At the r2SCAN level, an O atom (bonded to 1 In and 2 Ga; 2.57 Å from the defect) at interstitial H (charge -1; as a hydroxyl; nearest metals Ga at 2.4 Å, In at 2.6 Å, In at 2.7 Å, Ga at 2.7 Å and Ga at 2.9 Å) in reduced-density amorphous InGaZnO4 (ρ = 5.53 g cm⁻³) (remark: not checked against measurements; a learned potential made the glass; metals trap two of the electrons, and in HSE06 such forms are almost never as stable as charge +1; without the cell's charged background, about 0.2 eV higher per unit of positive charge; with the core hole its sign may differ) shows an initial-state contribution to the O 1s binding energy shift from the average over O atoms in the defect-free film of -0.31 eV and an initial-state chemical shift of the O 1s XPS binding energy from the same atom's defect-free value of -0.50 eV.

According to r2SCAN, an O vacancy holding two H (charge +2) in amorphous In-Ga-Zn oxide (In:Ga:Zn = 4:2:3) (remark: not checked against measurements; a learned potential made the glass; without the cell's charged background, about 0.2 eV higher per unit of positive charge; with the core hole its sign may differ) has an initial-state O 1s core-electron binding energy shift (ΔCEBE) from the same atoms in the defect-free host, averaged over non-hydroxyl O within 4 Å of the defect, mean of 6 sites sampled of 0.21 eV, an initial-state O 1s binding energy shift (averaged over non-hydroxyl O within 4 Å of the defect, relative to the same atoms in the defect-free structure, minimum of 6 sites) of 0.10 eV and a maximum over 6 defect sites of the mean initial-state O 1s core-level binding-energy shift of non-hydroxyl O atoms within 4 Å of the defect, relative to the same atoms without the defect of 0.32 eV.

At the r2SCAN level, an O atom (bonded to 2 In and 1 Ga; 2.60 Å from the defect) at interstitial H (charge -1; as H on metal; nearest metals Ga at 1.7 Å, In at 2.0 Å, Ga at 2.7 Å, In at 3.3 Å and In at 3.3 Å) in indium gallium oxide (amorphous, 1 In per 1 Ga) (remark: not checked against measurements; a learned potential made the glass; usually not the lowest form at this charge; without the cell's charged background, about 0.2 eV higher per unit of positive charge; with the core hole its sign may differ) shows an initial-state contribution to the O 1s binding energy shift from the average over O atoms in the defect-free film of -0.35 eV and an initial-state chemical shift of the O 1s XPS binding energy from the same atom's defect-free value of -0.19 eV.

At the r2SCAN level, an O atom (bonded to 1 In, 1 Ga and 1 Zn; 1.63 Å from the defect) at interstitial H (charge -1; as a hydroxyl; nearest metals Ga at 2.4 Å, Ga at 2.5 Å, Zn at 2.6 Å, Zn at 2.7 Å and In at 2.8 Å) in amorphous In-Ga-Zn-O (In:Ga:Zn = 1:3:2) (remark: not checked against measurements; a learned potential made the glass; metals trap two of the electrons, and in HSE06 such forms are almost never as stable as charge +1; without the cell's charged background, about 0.2 eV higher per unit of positive charge; with the core hole its sign may differ) shows an initial-state contribution to the O 1s binding energy shift from the average over O atoms in the defect-free film of -0.40 eV and an initial-state chemical shift of the O 1s XPS binding energy from the same atom's defect-free value of 0.41 eV.